Calculated properties

Sr3 Y1 Zn4 (110) surface (P4/mmm), 13.2 Å film | HISS | workfunction: 3.01 eV
C1 S1 V2 (R-3m) | SevenNet-l3i5 (machine-learned potential) | compression modulus: 207 GPa